Computed values

Si2N2O (Cmc21), Al on Si's site next to O on N's site, charge +1, spin 1/2, about C1 symmetry, nucleus: Al with 2 O at 1.67 to 1.85 Å and 2 N at 1.78 to 1.90 Å, part of the defect, 1.9 Å from the atom with the most spin | DD-PBE0 on HSE06 geometries (remark: the isotropic part lacks core polarization) | a_iso(²⁷Al) -27.8 MHz | ²⁷Al anisotropic hyperfine constant b (A∥ = a + 2b) 0.73 MHz
dimerized Ge(100) (2×1) with a monolayer of H, one on each dimer atom, F atom (in F2N; bonded to N; one of 2 alike) of reacted NF3 (split into F2N (on Ge) and F (on Ge)), 0.78 nm⁻² coverage | r²SCAN ΔSCF on r²SCAN+rVV10 geometries (remark: not checked against measurements; other products may be lower; less sure, as electrons probably drifted into a level that the hole pulls down) | F 1s binding energy shift relative to F bonded to N in gas-phase NF3 -4.45 eV | final-state contribution to the F 1s core-level shift relative to F bonded to N in gas-phase NF3 -2.62 eV
Si(100)-(2×1) with the dangling bond of each dimer atom saturated by H, loss peak (mostly the Si-H stretch of SiH bonded to three Si) in the infrared difference spectrum (after less before, reacting groups only, field normal to the surface, 20 cm-1 line width) of the step Si-H* + Ru(EtCp)(dmpd) → Si-Ru(EtCp)* + Hdmpd (dmpd = 2,4-dimethylpentadienyl), simulation cell of 1.2 nm² | r²SCAN+rVV10 (remark: the product may have lower forms) | harm. freq. 2164 cm⁻¹
NiCl adsorbed on Si-terminated NiSi2(111) precovered with 6.1 I per nm², 1.15 nm² cell | r²SCAN+rVV10//rev-vdW-DF2 (remark: the same calculation in rev-vdW-DF2 missed its lab check on clean surfaces; an adsorbed state may be short-lived) | formation energy w.r.t. Ni(s) + HCl(g) + H2(g) -0.87 eV | E_ads − E_ads(clean surface), positive if weaker 0.55 eV
H2O2 adsorbed on θ-TaN(0001), with a full layer of NH in the places of the next N, coverage 1.12 per nm², intact | rev-vdW-DF2 (remark: not checked against measurements; an idealized termination) | E_ad (negative values indicate attraction to the surface) -0.38 eV
the first intermediate in the aqueous cleavage of the Si-N bond of Si(CH3)2(NH2)-NHSiH3 (a cluster model of SiCN) by two HF, 3 further explicit waters, etchant at 1 mol/L, its parts already together, associative path; at this point: adduct | B3LYP-D4/C-PCM | interatomic distance r(Si-N) for the bond to the departing group 1.770 Å | silicon–fluorine distance in the new bond 1.787 Å | new bond–leaving group bond angle 88 deg
Si(001)-2×1 slab with Ge as its top layer and no other adsorbates, reaction SbH* → Sb* + H* (decomposition of an adsorbed fragment; the group's H moves to a surface Ge atom that is bonded to its site) bridging neighbouring atoms of two dimers in one row (Ge and Ge), simulation cell of area 2.36 nm² | rev-vdW-DF2//r²SCAN+rVV10 (remark: not checked against measurements) | reaction energy (to the product, at the best site found) -0.95 eV
amorphous indium-zinc oxide (5:1 In:Zn), O atom (bonded to 4 In at 2.15 to 2.26 Å), non-defective cell, melt-quench realization 6 | HSE06 on r²SCAN geometries (remark: such values missed their lab check; a learned potential made the glass) | nuclear quadrupole coupling constant C_Q of ¹⁷O 2.43 MHz